## a regular Si-Si bond with added S near the interface of SiO2 on Si(001) (model 3), 1.6 Å into the Si from interface 1
hybrid DFT (HSE06) results
remark: one site in one model
net spin moment of the cell at charge 0: 0.00 μ_B
length of the shortest bond formed by the S atom, with Si, charge state 0: 2.118 angstrom
IAO partial charge on S (charge state 0): -0.45 e

## AlSb [F-43m], tin substitutional on aluminum (Sn_Al), [defect] = 1×10²⁰ cm⁻³, q = +1, ignoring scattering from mobile carriers
r²SCAN + T-matrix and Boltzmann transport results
remark: this method missed its lab check on dopants that give free carriers; the defect's scattering is probably a little low
phonon thermal conductivity degradation (T = 300 K): 51 %
Δ(1/κ) at 300 K: 16 m K/kW

## diamond-cubic Ge [Fd-3m], Zr on Ge's site, in its lowest form at each charge
DFT (r2SCAN) results
relaxation volume of the defect with charge 0: 6.3 Å^3
dE_f/dε for biaxial strain in the (001) plane, tension positive, q = 0: -37 meV/%
dE_f/dε for uniaxial stress ∥ [110] (ε > 0 in tension, q = 0, min. over orientations): -68 meV/%
strain sensitivity of the defect formation energy under [110] uniaxial tensile stress, signed maximum over orientations (q = 0): 33 meV/%

## bare C54-TiSi2(001), C atom (bonded to H and 2 C) of intact adsorbed hexafluoroacetylacetone (enol), coverage 0.64 per nm²
r²SCAN+rVV10 results
remark: the thin slab distorts; the surface is metastable, as it has a lower form
C–H bond length: 1.09 angstrom
d_min(C–C): 1.35 angstrom
length of the longest carbon–carbon bond: 1.49 angstrom
perpendicular height above the outermost heavy atom of the adsorbate-free substrate: 2.9 angstrom